Crystal & Case & Theory & Remark & Vacuum level at the polarization's positive face minus that at its negative face [eV] \\
\hline
Pca2_1 ZrO2 (001) slab in vacuum (6 cation layers) & polar axis c, with 2 NH3 taken up on each face per 27 Å² cell, faces named by its polarization as cut & PBEsol on r2SCAN+rVV10 geometries & not checked against measurements; the film left that phase as it relaxed, and what it became depends on the search; sensitive to the arrangement of H & 0.00 \\
unsupported w-AlN(0001) film (P6_3mc, 6 cation layers) & 2×2 cell, with 1 × (NH2⁻ added on the positive face and H⁺ added on the negative face) per 33 Å² cell & PBEsol on r2SCAN+rVV10 geometries & not checked against measurements; unsure, as the film's gap is nearly or fully closed in r2SCAN+rVV10; without spin, though a triplet is lower in r2SCAN+rVV10; it may have no barrier to the lower form; sensitive to the arrangement of H; only metastable & -2.85 \\
a free-standing (111) film of 5 cation layers cut from polar orthorhombic (Pca21) HfO2 & polar axis c, with 1 × (O replaced by 2 Cl) on each face per 45 Å² cell & r2SCAN on r2SCAN+rVV10 geometries & not checked against measurements; it may have no barrier to the lower form; only metastable & -2.05 \\
Pca2_1 Hf0.5Zr0.5O2 (100) slab in vacuum (6 cation layers) & polar axis c, Hf and Zr in alternate planes, with 2 H2O taken up on each face per 26 Å² cell & HSE06 on r2SCAN+rVV10 geometries & not checked against measurements; sensitive to the arrangement of H & -0.37 \\